First-principles data

Compound  Symmetry  Theory  DOS within ~0.4 eV of EF [states/eV per atom]
CaNb₂O₆Sr  P4mm  GGA-PBEsol  0.239